Calculated properties

Task: estimate the optB88-vdW result for ordered In0.2Sc0.8N [No. 87] (-0.75% biaxial strain parallel to (001)).
Answer: direction-averaged hole mass mh (harmonic mean) 0.453 m₀